Computed values

| Formula | Symmetry | Functional | Result | observed |
|---|---|---|---|---|
| Br6CaCsTm | P312 | r2SCAN+rVV10 | principal EFG component Vzz at the Cs site -3.06 ×10²¹ V/m²; electric field gradient asymmetry η at the cesium nucleus 0.00; magnitude of e²qQ/h at the Cs site 0.254 MHz; position of the highest-frequency peak in the cesium NQR spectrum 0.054 MHz; principal EFG component Vzz at the Ca site 0.147 ×10²¹ V/m²; electric field gradient asymmetry η at the calcium nucleus 0.00 | - |
| OsO4 (osmium(VIII) oxide) | C2/c | r2SCAN+rVV10 | ΔEf -1.0 eV atom⁻¹ | formation enthalpy = -93.6 kcal/mol, or -0.812 eV/atom (298 K) |
| OP3Sr6 | Cmc21 | r2SCAN+rVV10 | maximum ρλ over the transport axes 153 ×10⁻¹⁶ Ω m²; transport spin polarization 38 % | - |
| AsNbRu | Pnma | r²SCAN | mean atomic volume 15 Å³ per atom | - |